DFT results

GFN1-xTB (tight binding) predicts that Sn2PbSi5 (P-42m) (-2.25% uniaxial strain along [001]) (remark: without LO-TO splitting) has a top optical phonon of 422 cm⁻¹.
r2SCAN+SOC predicts that TiRu3 (P63/mmc) has a volume of 14.0 Å³ per atom.
PBEsol gives NaKCs₂OAt₂ (Immm, No. 71) (remark: doubtful: the cell and its end members may not have kept one structure) an energy of mixing from Cs2Na2OAt2 and Cs2K2OAt2 in the I4/mmm structure of -1.602 meV/atom.
HSE06+D3(BJ) predicts that Ge₃Ga₃Sb₃SeS₂ (P31m, No. 157) (-1% axial strain in the [112̄0] direction) has a calculated smallest direct gap of 0.740 eV, an energy relative to the unstrained cell of 0.686 meV/atom and a uniaxial stress, positive in tension of -0.881 GPa.
PBEsol predicts that Mg₂Sr₄Sb₃As (Cm, No. 8) has a volume of 31.9 Å³ per atom.
r²SCAN gives MoW (C2/m, No. 12) a volume of 15.8 Å³ per atom.
rev-vdW-DF2 gives dihafnium silicide (Hf₂Si) (I4/mcm, No. 140) a density of states within about 0.2 eV of the Fermi level of 0.410 states/eV per atom.
AM05 gives SnIrZrLi (F4̄3m, No. 216) a calculated smallest direct gap of 1.987 eV.